Calculated properties

According to DFT (r2SCAN), BaSr3Pd in I4mm has a formation energy per atom of -0.3 eV atom⁻¹.
According to PET-OMAD-S (machine-learned potential), SnHg$_{3}$Se$_{2}$Te$_{2}$ in P4/mmm, No. 123 has a formation energy per atom of -0.1 eV atom⁻¹.
According to hybrid DFT (HSE06), ZnAu$_{6}$La$_{2}$ in P$\bar{3}$m1, No. 164 has a formation energy per atom of -0.6 eV atom⁻¹.
At the PET-OMat-S (machine-learned potential) level, Mn$_{4}$Se$_{2}$STe in I$\bar{4}$2m, No. 121 (remark: not the ground state) shows a formation energy per atom of -0.3 eV atom⁻¹.
According to PET-MAD-S 1.6 (machine-learned potential), Zn$_{10}$Au$_{3}$AgMg$_{2}$ in Cm, No. 8 has a formation energy per atom of -0.2 eV atom⁻¹.
According to PET-OMat-S (machine-learned potential), Zr3Ni4Ge2Si2 in Immm has a formation energy per atom of -0.8 eV atom⁻¹.
According to DFT (r2SCAN), Bi$_{6}$O$_{8}$S in R$\bar{3}$, No. 148 (remark: doubtful: it includes the strain energy of another functional's geometry) has a formation energy per atom of -1.2 eV atom⁻¹.
According to DFT (r2SCAN), Sr2Bi2Se7 in Imma has a formation energy per atom of -0.9 eV atom⁻¹.
According to DFT (r2SCAN), Sn$_{4}$Si$_{2}$TeSe in P$\bar{6}$m2, No. 187 has a formation energy per atom of 0.1 eV atom⁻¹.
According to DFT (PBEsol), BiBaSeS in R3m, No. 160 has a formation energy per atom of -1.1 eV atom⁻¹.
At the r2SCAN+rVV10 level, W$_{2}$O$_{3}$I$_{2}$Br$_{2}$ in P1, No. 1 shows a formation energy per atom of -1.4 eV atom⁻¹.
According to DFT (r2SCAN), SnY$_{2}$ in P4/nmm, No. 129 has a formation energy per atom of -0.7 eV atom⁻¹.